First-principles data

compound  symmetry  case  theory  result  observed
In2SbTe  P4/mmm, no. 123  -  DFT-r2SCAN  lattice constant a 4.364 Å; lattice constant c 6.110 Å  -
Co2YP2  P-3m1, no. 164  C(P) defect, 1 in every 12 substituted  DFT-r2SCAN  lattice constant a 3.685 Å; lattice constant c 6.320 Å; mean distance from the doped site to its 4 nearest neighbours 1.970 Å; change in volume per atom -2.163 %  -
Sn4Ag11Ni  Pmm2, no. 25  In(Sn) defect (site 1 of 4), 1 in every 8 substituted  DFT-r2SCAN  lattice constant a 4.728 Å; lattice constant b 5.908 Å; lattice constant c 10.46 Å; mean distance from the doped site to its 12 nearest neighbours 2.975 Å; change in volume per atom -0.137 %  -
NbZrTe4  P-3m1, no. 164  substitutional vanadium impurity at the niobium site, 1 in every 4 substituted  rVV10  lattice constant a 3.878 Å; lattice constant c 13.52 Å; mean distance from the doped site to its 6 nearest neighbours 2.808 Å; change in volume per atom -0.077 %  -
LaIrH6  R-3m  -  DFT-PBEsol  lattice constant a 4.620 Å; lattice constant c 11.62 Å  -
ScBiRu2O6  R3  Hf substituting for Sc, 1 in 4  DFT-r2SCAN  lattice constant a 5.472 Å; lattice constant c 13.78 Å; mean distance from the doped site to its 6 nearest neighbours 2.114 Å; change in volume per atom 0.811 %  -
layered hexagonal MoMgN2  -  Mn(Mg) defect, 25% Mn-doped  DFT-HSE06  lattice constant a 2.898 Å; lattice constant c 10.59 Å; mean distance from the doped site to its 6 nearest neighbours 2.220 Å; change in volume per atom 1.425 %  -
zircon-type dysprosium vanadate  -  -  DFT-PBEsol  lattice constant a 7.121 Å; lattice constant c 6.229 Å; density 5.835 g/cm³; mean distance to the nearest neighbour 1.806 Å; mean distance from Dy to its 8 nearest neighbours 2.354 Å  a = 7.143, c = 6.313 Å (zircon)
GaTi3  -  (111) film, roughly 9 angstroms thick  DFT-PBEsol  lattice constant a 5.617 Å; mean distance to the nearest neighbour 2.734 Å; height between the outermost atoms 6.997 Å  -
CsBiSe2  R-3m  Sb substituting for Bi, 1 in 7  DFT-HSE06  lattice constant a 4.324 Å; lattice constant c 25.12 Å; mean distance from the doped site to its 6 nearest neighbours 2.919 Å; change in volume per atom -0.626 %  -
Zn4Cd2S5Se  R3m, no. 160  In(Zn) defect (site 1 of 4), 1 in every 16 substituted  DFT-r2SCAN  lattice constant a 3.961 Å; lattice constant c 59.11 Å; mean distance from the doped site to its 4 nearest neighbours 2.571 Å; change in volume per atom 1.890 %  -
BaLaZn2Si2  P-3m1  Rb substituting for Ba, 11.1% Rb  DFT-r2SCAN  lattice constant a 4.270 Å; lattice constant c 9.374 Å; mean distance from the doped site to its 12 nearest neighbours 3.603 Å; change in volume per atom 0.246 %  -
VNCl4  P-1  -  r2SCAN+D3(BJ)  lattice constant a 5.887 Å; lattice constant b 7.093 Å; lattice constant c 7.624 Å  -
ordered Ge0.5Si0.5O2  P2_1/c, no. 14  -  DFT-r2SCAN  lattice constant a 5.105 Å; lattice constant b 4.308 Å; lattice constant c 5.105 Å  -
Ta3B2  P4/mbm, no. 127  In(Ta) defect (12-fold site), 1 in every 18 substituted  DFT-r2SCAN  lattice constant a 6.189 Å; lattice constant c 3.299 Å; mean distance from the doped site to its 12 nearest neighbours 2.768 Å; change in volume per atom 0.605 %  -
KMg4Sb3  P4/mmm  Ag substituting for Mg, 1 in 16  DFT-r2SCAN  lattice constant a 4.679 Å; lattice constant c 11.07 Å; mean distance from the doped site to its 9 nearest neighbours 3.133 Å; change in volume per atom -1.363 %  -